Simulation summary

otherwise hydrogen-covered (110) surface of silicon, reaction Si(SiH3)4(g) → Si(SiH3)3* + SiH3* (dissociative adsorption) at two bonded surface atoms (bare Si and bare Si), in-plane supercell area of 1.25 nm² by RPBE//r2SCAN+rVV10 (remark: not checked against measurements) -> pre-reaction adsorption energy (negative = energetically favorable) 0.37 eV, E(product) − E(separated reactants) -0.61 eV
bare monoclinic WO3(001), etch step NF3(g) → F (on 1 W) + NF2 (on 1 O) (NF3 breaking its N-F bond), 1.08 nm² cell by RPBE//r2SCAN+rVV10 (remark: not checked against measurements) -> adsorption energy of the reactant in the initial state, negative when bound 0.33 eV, energy of the product relative to the separated reactants 0.35 eV
fluorinated bixbyite In2O3(111), with 3.4 F per nm², ligand transfer F* + AlH(CH3)2 → H* + AlF(CH3)2, which hands H to a top In atom (originally bonded to 3 O and 3 F), 1.78 nm² cell by RPBE//r2SCAN+rVV10 (remark: not checked against measurements; the reagent may bind far more strongly at the surface's O) -> adsorption energy of the reactant in the initial state, negative when bound -1.39 eV
SiO2(101) surface (α-cristobalite) bearing 4.9 OH/nm² as single silanols, reaction O-Co(C5H5)* + H2O2 → O-Co(OOH)* + CpH (co-reactant's ligand exchange; following O-H* + CoCp2 → O-Co(C5H5)* + CpH; the grafted Co is bonded to one O and one OH of the surface), A = 1.63 nm² per surface cell by ωB97M-V//r2SCAN+rVV10 (remark: not checked against measurements; the reference surface isn't in its lowest form; the reference surface relaxed to a lower form; the surface rearranged as it relaxed) -> ΔE_ads before reaction (negative if bound) -0.57 eV, energy of the separated products relative to the separated reactants 0.45 eV, reaction energy ΔE, separated reactants → adsorbed products (before desorption) -0.33 eV, desorption energy of the volatile product 0.78 eV
fluorinated wurtzite ZnO(10-10) with 11.9 F/nm², ligand transfer F* + SiHCl3 → Cl* + SiHFCl2, which hands Cl to a top Zn atom (originally bonded to 4 F and 1 O), surface area of 1.34 nm² per cell by r2SCAN+rVV10 (remark: not checked against measurements; the surface is metastable, as it has a lower form) -> adsorption energy of the reactant in the initial state, negative when bound -0.54 eV
2×2 In adatom structure of clean InN(0001), reaction C3H8(g) → CH(CH3)2* + H* (dissociative adsorption; CH(CH3)2 goes to the In adatom and H to the In rest atom) at an adatom and the nearest rest atom (bare In and bare In), A = 1.30 nm² per surface cell by HSE06-D3(BJ)//r2SCAN+rVV10 (remark: not checked against measurements; its electronic state is in doubt; the path was followed in a higher electronic state; the surface has already gained unpaired spins) -> ΔE_ads before reaction (negative if bound) -0.54 eV
diamond(100)-(2×1), with one H on each dimer atom, etch step H2O2(g) → H2O (near the surface, with no covalent bond to it) + O (on a further C and a further H), with the surface's C-H parted (the first reaction of H2O2 near the C-C dimer bond of (*C)2(*CH)CH), 1.01 nm² cell by HSE06-D3(BJ)//r2SCAN+rVV10 (remark: not checked against measurements) -> adsorption energy of the reactant in the initial state, negative when bound -0.16 eV, energy of the product relative to the separated reactants -3.13 eV
bare RuAl(110), etch step CH3F(g) → CH (on 2 Al and 2 Ru) + F (on 1 Al) + 2 H (each on 1 Al and 2 Ru) (CH3F breaking its C-F bond), 1.00 nm² cell by rev-vdW-DF2//r2SCAN+rVV10 (remark: not checked against measurements; its electronic state is in doubt; r2SCAN+rVV10's magnetism here may be an artefact) -> adsorption energy of the reactant in the initial state, negative when bound -0.27 eV, energy of the product relative to the separated reactants -2.52 eV
five-coordinate site of α-AlF3(01-12), ligand transfer F* + Zn(CH3)2 → CH3* + ZnF(CH3), which hands CH3 to a top Al atom (originally bonded to 5 F), surface area of 1.92 nm² per cell by ωB97M-V//r2SCAN+rVV10 (remark: not checked against measurements) -> adsorption energy of the reactant in the initial state, negative when bound -1.09 eV, ΔE (separated reactants → separated products) 1.67 eV, reaction energy before product desorption, relative to the separated reactants -0.32 eV, energy to desorb the gaseous product 1.99 eV
GaP(110) (clean surface), reaction H2O(g) → OH* + H* (dissociative adsorption; OH goes to the Ga atom and H to the P atom) at two bonded surface atoms (bare Ga and bare P), in-plane supercell area of 1.25 nm² by RPBE//r2SCAN+rVV10 (remark: not checked against measurements) -> pre-reaction adsorption energy (negative = energetically favorable) -0.52 eV, E(product) − E(separated reactants) -0.29 eV
W(110) with a half-monolayer (2×1) array of O adatoms in 3-fold hollow positions, reaction H2O → OH* + H* (dissociative adsorption), A = 1.13 nm² per surface cell by RPBE//r2SCAN+rVV10 (remark: not checked against measurements) -> ΔE_ads before reaction (negative if bound) -0.13 eV, E(product) − E(separated reactants) 0.07 eV, energy change from the separated reactants to the product, at the best site located -0.88 eV
a-Si3N4 surface at coverages of 4.3 nm⁻² for NH2 and 4.3 nm⁻² for NH, etch step (*N)3Si(NH2) + HCl(g) → (*N)3SiCl + NH3(g) (HCl replacing NH2), Si center with Si-N distances of 1.72, 1.75, 1.77 and 1.77 Å before reaction, 1.72 Å bond cleaved, 1.16 nm² simulation cell by HSE06-D3(BJ)//r2SCAN+rVV10 (remark: not checked against measurements; a proton is already shared or passed in the adsorbed state; one patch of a glass that a learned potential made; one site of one small amorphous model; the surface is metastable, as it has a lower form) -> energy of adsorption before reaction (negative = favourable) -1.39 eV
clean (110) surface of GaAs, reaction ZnEt2 → ZnEt* + Et* (dissociative adsorption), A = 1.35 nm² per surface cell by HSE06-D3(BJ)//r2SCAN+rVV10 (remark: not checked against measurements) -> ΔE_ads before reaction (negative if bound) -1.12 eV, E(product) − E(separated reactants) -1.81 eV
clean InAs(001)-β2(2×4), reaction SiH4(g) → SiH3* + H* (dissociative adsorption) at the two atoms of one dimer (bare As and bare As), for a top dimer in a 2.96 nm² periodic cell by RPBE//r2SCAN+rVV10 (remark: not checked against measurements) -> ΔE_ads before reaction (negative if bound) 0.14 eV, E(product) − E(separated reactants) 0.47 eV
Si0.5Ge0.5(100)-(2×1):F (one F per dimer atom), etch step (*Ge)(*Si)(*SiF)GeF + HF(g) → (*Ge)(*Si)GeF2 + *SiHF (HF breaking the Ge-Si dimer bond), bond cleavage at the Ge initially bound to F (1.75 Å), Si (2.40 Å), Si (2.47 Å) and Ge (2.44 Å), the broken bond being 2.47 Å long, 1.22 nm² cell by rev-vdW-DF2//r2SCAN+rVV10 (remark: not checked against measurements; one random arrangement of the alloy) -> energy of adsorption before reaction (negative = favourable) -0.51 eV, energy change on forming the product from the separated reactants -0.72 eV
bare InP(110), etch step CF4(g) → CF3 (on 1 P) + F (on 1 In) (CF4 breaking its C-F bond), 1.47 nm² cell by rev-vdW-DF2//r2SCAN+rVV10 (remark: not checked against measurements) -> adsorption energy of the reactant in the initial state, negative when bound -0.16 eV, energy of the product relative to the separated reactants -0.50 eV
α-Al2O3(0001), hydroxylated, 15.3 bridging OH groups/nm², reaction O-AlMe(OiPr)* + H2O2 → O-Al(OMe)(OiPr)* + H2O (oxidant's insertion; following O-H* + AlMe2(OiPr) → O-AlMe(OiPr)* + CH4; the grafted Al is bonded to one O and one OH of the surface), A = 1.37 nm² per surface cell by RPBE//r2SCAN+rVV10 (remark: not checked against measurements) -> ΔE_ads before reaction (negative if bound) -0.36 eV, energy of the separated products relative to the separated reactants -3.53 eV, reaction energy ΔE, separated reactants → adsorbed products (before desorption) -3.77 eV, desorption energy of the volatile product 0.24 eV
OH/H2O-terminated GaN(0001) in a 3:1 ratio over all outermost Ga atoms, reaction O-H* + Ti(NMe2)4 → O-Ti(NMe2)3* + HNMe2 (first ligand exchange), A = 1.05 nm² per surface cell by RPBE//r2SCAN+rVV10 (remark: not checked against measurements; the polar slab has an unscreened field) -> ΔE_ads before reaction (negative if bound) 0.69 eV
Ge(001)-(2×1)-H surface, reaction SnH4(g) + H* → SnH3* + H2(g) (exchange with a surface group; the two bonds swap partners) at a surface Ge atom, A = 2.56 nm² per surface cell by rev-vdW-DF2//r2SCAN+rVV10 (remark: not checked against measurements) -> ΔE_ads before reaction (negative if bound) -0.21 eV, energy of the separated products relative to the separated reactants -0.69 eV, reaction energy ΔE, separated reactants → adsorbed products (before desorption) -0.71 eV, desorption energy of the volatile product 0.02 eV
clean (110) face of GaAs, reaction PH3(g) → PH2* + H* (dissociative adsorption; PH2 goes to the Ga atom and H to the Sb atom) at two bonded surface atoms (bare Ga and bare Sb), A = 1.35 nm² per surface cell by r2SCAN+rVV10 (remark: not checked against measurements) -> ΔE_ads before reaction (negative if bound) -0.81 eV, E(product) − E(separated reactants) 0.08 eV
fluorine-terminated m-ZrO2(-111) with a F surface density of 18.0 nm⁻², ligand transfer F* + AlH(CH3)2 → H* + AlF(CH3)2, which hands H to a top Zr atom (originally bonded to 5 F and 3 O), surface area of 1.33 nm² per cell by rev-vdW-DF2//r2SCAN+rVV10 (remark: not checked against measurements; the starting site has a lower form; the surface is metastable, as it has a lower form) -> adsorption energy of the reactant in the initial state, negative when bound -1.48 eV, reaction energy before product desorption, relative to the separated reactants -1.02 eV, ΔEr between separated reactants and separated products, surface in its lowest-lying structure found -0.20 eV
(0001) LaF3 surface, ligand transfer F* + AlH(CH3)2 → H* + AlF(CH3)2, which hands H to a top La atom (originally bonded to 9 F), surface area of 1.33 nm² per cell by HSE06-D3(BJ)//r2SCAN+rVV10 (remark: not checked against measurements) -> adsorption energy of the reactant in the initial state, negative when bound -1.87 eV
uncovered Pd(111) surface, reaction NH3 → NH2* + H* (dissociative adsorption), A = 1.05 nm² per surface cell by rev-vdW-DF2//r2SCAN+rVV10 (remark: not checked against measurements; its electronic state is in doubt) -> ΔE_ads before reaction (negative if bound) -0.98 eV, E(product) − E(separated reactants) -0.58 eV
bare anatase TiO2(101) surface, etch step NF3(g) → F (on 1 Ti) + F (on 2 Ti) + NF (on 1 O), which frees NOF, with the surface's Ti-O and Ti-O parted (NF3 breaking its N-F bond), surface area of 1.16 nm² per cell by RPBE//r2SCAN+rVV10 (remark: not checked against measurements) -> adsorption energy of the reactant in the initial state, negative when bound 0.20 eV, energy of the product relative to the separated reactants -3.31 eV